Within r²SCAN+rVV10, the 2D heterostructure YOBr/BiOBr is found to have an interlayer binding energy per unit area of 10.6 meV Å⁻², an interlayer spacing of 3.47 Å and an interface dipole potential step of -0.0158 eV.

Within r²SCAN+rVV10, the 2D heterostructure GaGeTe/MoSe₂ is found to have an interlayer binding energy per unit area of 14.8 meV Å⁻², an interlayer spacing of 3.67 Å and an interface dipole potential step of -0.0919 eV.

Within r²SCAN+rVV10, the 2D heterostructure BiOCl/BiOI is found to have an interlayer binding energy per unit area of 11.3 meV Å⁻², an interlayer spacing of 3.50 Å and an interface dipole potential step of 0.0203 eV.

the 2D heterostructure Mo₀.₂₅W₀.₇₅Te₂/PtS₂ was studied in r²SCAN+rVV10, where its interlayer binding energy per unit area equals 16.0 meV Å⁻², its interlayer spacing equals 3.60 Å and its interface dipole potential step equals -0.165 eV.